Calculated properties

Nb_3/Ge(100)-p(2×2), clean, asymmetric dimers, lowest-energy flat-lying configuration
functional: r2SCAN+rVV10
remark: may include a change of the surface itself; an atom lies within the surface; the flat form isn't level
closest Nb···Nb contact within the cluster: 2.59 Å
minimum distance to surface Ge atoms: 2.65 Å
net atomic charge summed over the cluster, Bader method: 2.38 e
μ_spin(cluster), Hirshfeld: 0.3 Bohr magnetons
energy to detach the cluster from the support with its shape held frozen (positive if bound): 11.80 eV

Nb cluster with 4 atoms on Co(0001), energetically best mounded or standing shape
functional: RPBE
closest Nb···Nb contact within the cluster: 2.50 Å
minimum distance to surface Co atoms: 2.43 Å
net atomic charge summed over the cluster, Bader method: 1.55 e
μ_spin(cluster), Hirshfeld: 0.2 Bohr magnetons
energy to detach the cluster from the support with its shape held frozen (positive if bound): 9.48 eV

Nb_5 on clean α-Al2O3(0001), lowest-energy flat-lying configuration
functional: r2SCAN+rVV10
remark: the flat form isn't level
closest Nb···Nb contact within the cluster: 2.33 Å
minimum distance to surface O atoms: 2.13 Å
μ_spin(cluster), Hirshfeld: 0.7 Bohr magnetons
energy to detach the cluster from the support with its shape held frozen (positive if bound): 9.14 eV

clean ZrN(100) surface with an adsorbed Nb_2 cluster, lowest-energy flat-lying configuration
functional: r2SCAN+rVV10
closest Nb···Nb contact within the cluster: 2.32 Å
minimum distance to surface N atoms: 2.09 Å
net atomic charge summed over the cluster, Bader method: -0.16 e
μ_spin(cluster), Hirshfeld: 0.4 Bohr magnetons
energy to detach the cluster from the support with its shape held frozen (positive if bound): 6.58 eV

clean GaAs(110) surface with an adsorbed Nb_6 cluster, lowest-energy flat-lying configuration
functional: r2SCAN+rVV10
remark: the flat form isn't level
closest Nb···Nb contact within the cluster: 2.32 Å
minimum distance to surface As atoms: 2.61 Å
net atomic charge summed over the cluster, Bader method: 3.27 e
μ_spin(cluster), Hirshfeld: 0.0 Bohr magnetons
energy to detach the cluster from the support with its shape held frozen (positive if bound): 13.27 eV